Computed values

r2SCAN meta-GGA run on 3C-SiC, Ni incorporated on the C sublattice, relaxed off-site Ni, interstitial–vacancy-like configuration, defect charge +2 finished: off-centre shift of nickel relative to the lattice site = 1.36 Å